{"formula": "ordered In0.25Ga0.75Te0.75S0.25", "sg": "P3m1", "case": "under biaxial strain of +1% in the (0001) plane", "xc": "MN15", "computed smallest direct gap [eV]": 2.224}
{"formula": "Y2CN2O2", "sg": "P-3m1", "case": "+4.5% shear strain between [11-20] and [1-100]", "xc": "r2SCAN0", "computed smallest direct gap [eV]": 6.068}